## Ga2SeS [P6_3mc]
PBE+D3(BJ) results
calculated smallest direct gap: 1.192 eV

## K2TaNbO6 [P4/mmm]
HSE06@PBE results
calculated smallest direct gap: 3.741 eV

## GeSnO4 [Cmmm]
hybrid DFT (HSE06) results
calculated smallest direct gap: 2.423 eV

## HgZn2SeTe2 [P3m1], -2.4% equibiaxial strain in (0001)
PBEsol0 results
calculated smallest direct gap: 0.557 eV

## In2Y3Al3N8 [Pm]
DFT (LDA) results
calculated smallest direct gap: 1.294 eV

## MgCd2Zn2O5 [R3m]
PBE+D3(BJ) results
remark: doubtful: the gap is so narrow that the bands may be crossed or inverted
calculated smallest direct gap: 0.030 eV

## In2AlN3 [C2/m], on the lattice of Y2AlN3
r²SCAN+SOC results
calculated smallest direct gap: 0.826 eV

## tetragonal zirconium oxysulfide, ε_[110] = +1%, uniaxial
HSE06@PBE results
calculated smallest direct gap: 1.807 eV

## Na2AgI3 [P-3m1], +1.6% equibiaxial strain in (0001)
DFT (r2SCAN) results
calculated smallest direct gap: 3.105 eV

## MoSSe [P-6m2]
DFT-PBEsol results
calculated smallest direct gap: 0.852 eV

## Ti3GeO8 [Cmmm], -1.2% equibiaxial strain in (010)
SCAN results
calculated smallest direct gap: 1.908 eV

## Sc2Ga2Al3N7 [Cm], -2.4% equibiaxial strain in (001)
DFT-PBEsol results
calculated smallest direct gap: 2.352 eV